r2SCAN+rVV10 run on orthorhombic Ba2OSe (Cmc2_1) finished: formation energy from the elements = -2.47 eV/atom
r2SCAN+U run on cubic NbMnF6 (Fm-3m) finished: formation energy from the elements = -3.15 eV/atom
r2SCAN run on tetragonal Ti2ZrScP2 (I4mm) finished: formation energy from the elements = -1.26 eV/atom
r2SCAN run on tetragonal InPd2Li (I4/mmm) finished: formation energy from the elements = -0.63 eV/atom
r2SCAN run on tetragonal RhV3Nb4 (P4/mmm) finished: formation energy from the elements = -0.14 eV/atom
r2SCAN run on trigonal Pd2MgCaSi2 (P-3m1) finished: formation energy from the elements = -0.69 eV/atom
r2SCAN run on tetragonal IrCoSi (P4/nmm) finished: formation energy from the elements = -0.37 eV/atom
r2SCAN+rVV10 run on tetragonal C24H28LiN8PrS4 (I-4) finished: formation energy from the elements = -0.18 eV/atom